First-principles data

Compound & Space group & System & Method & Remark & Result \\
\hline
Sc$_{2}$YN$_{3}$(110) surface & I4/mmm, tetragonal & 9.3 Å thick & DFT (r2SCAN) & - & surface energy γ 1.10 J/m² \\
ordered CdS$_{0.6}$Se$_{0.4}$ & Cm, monoclinic & neutral V$_\text{Cd}$ (site 1 of 5), cell size N$_{atoms}$ = 30 & WC & doubtful & net μ$_{spin}$ per cell 0.431 μ_B; maximum spin magnetic moment on a single atom 0.055 μ_B \\
antiperovskite AlSc$_{3}$C & Pm$\bar{3}$m, cubic & - & optB88-vdW & - & density of states N(E) averaged over approximately E$_{F}$ ± 0.4 eV 0.419 states/eV per atom \\
ordered Mg$_{0.75}$Zn$_{0.25}$O & R$\bar{3}$m, rhombohedral & N$_\text{O}$ (next to 6 Mg), 1 in every 36 substituted & HSE06@PBE & - & computed largest eigenvalue gap in the neighborhood of the Fermi level 2.154 eV; computed energy gap between occupied and unoccupied states 1.898 eV; net μ$_{spin}$ per cell 1 μ_B; maximum spin magnetic moment on a single atom 0.235 μ_B \\
Nb & - & (110)-cut slab, thickness ≈ 9 Å & DFT (LDA) & - & workfunction 4.75 eV \\
matlockite-type SrFBr(100) surface & P4/nmm, tetragonal & 4.2 Å thick & PBE0@PBE & - & conduction band minimum below the vacuum level 1.69 eV \\
orthorhombic PbO & - & isolated sheet, 1L nanosheet & rev-vdW-DF2 & - & conduction band minimum below the vacuum level 2.15 eV \\
AlIn$_{2}$PSb$_{2}$(11$\bar{2}$0) surface & P3m1, trigonal & 4.4 Å thick & DFT (LDA) & - & conduction band minimum below the vacuum level 3.90 eV \\
WNbS$_{2}$Se$_{2}$ & P3m1, trigonal & neutral V$_\text{S}$ (next to 3 W), 24-atom supercell, elemental reference states & MACE-MPA-0 (machine-learned potential) & doubtful: it includes the strain energy of another functional's geometry & formation enthalpy 3.10 eV \\
ZrTaC2 & R-3m & (11-20) surface, 9.6 Å film & DFT-PBEsol & - & average distance from each atom to its closest neighbor 2.169 Å; distance between the top and bottom atomic planes of the slab 7.949 Å; shortest interatomic distance 2.063 Å \\
Zn$_{2}$PBr & P3m1, trigonal & - & PBE+D3(BJ) & - & atomic volume 23.4 Å³/atom \\
thenardite (Na$_{2}$SO$_{4}$) & Fddd, orthorhombic & (010) surface, 4.9 Å thick & rSCAN & - & computed bandgap energy 5.29 eV \\
pyrite-type MgTe$_{2}$(111) surface & - & 4.1 Å thick & DFT-PBE & - & workfunction 4.73 eV \\
Ta$_{3}$CN$_{2}$(010) surface & Imm2, orthorhombic & 13.5 Å thick & DFT (r2SCAN) & - & workfunction 4.68 eV \\
ordered W$_{0.5}$Mo$_{0.5}$Ge$_{0.5}$Si$_{1.5}$(110) surface & P4mm, tetragonal & 6.8 Å thick & PET-OMat-S (machine-learned potential) & - & surface energy γ 1.85 J/m² \\
monoclinic TaLaO$_{4}$ & - & Mo$_\text{Ta}$, 1 in every 4 substituted & DFT-PBE & - & lattice constant a 7.748 Å; cell parameter along the b axis 5.567 Å; cell length c 7.861 Å; average distance from the impurity site to the 6 nearest atoms 1.992 Å; change in cell volume per atom -0.397 % \\